First-principles data

crystal	space group	theory	remark	calculated E_g [eV]
Ti₄PtAg	Cmmm	HSE06	doubtful: it relaxed to a cell whose proportions differ from the given one's by over 8%	0.0